Calculated properties

We ran r²SCAN+rVV10 on an F atom (bonded to Ti; accepting 2 H bonds from O; one of 2 alike) of intact adsorbed TiF4 on hydroxylated α-Al2O3(0001), with 15.3 bridging OH per nm² (coverage 0.73 per nm²) and found that its F-Ti bond distance is 1.84 Å, its length of the shortest hydrogen bond accepted from O (H to acceptor) is 1.83 Å and its height h above the top non-H atom of the adsorbate-free slab is 2.2 Å.

We ran r²SCAN+rVV10 on an F atom (bonded to Ti of the surface) of reacted ClF3 (split into Cl (on Ti), 2 × F (on Ti) and HF (with H from the slab, with no bond to the surface)) on TiN(111), with a full layer of O in the places of the next N, and H on one O in three (coverage 1.08 per nm²) (remark: an idealized termination; other products may be lower) and found that its fluorine–titanium bond distance to the surface is 1.78 Å and its height h above the top non-H atom of the adsorbate-free slab is 2.1 Å.

We ran r²SCAN+rVV10 on an F atom (bonded to Ti; one of 2 alike) of intact adsorbed TiF4 on bare (111)-oriented iridium surface (coverage 0.98 per nm²) and found that its F-Ti bond distance is 1.77 Å and its height h above the top non-H atom of the adsorbate-free slab is 3.2 Å.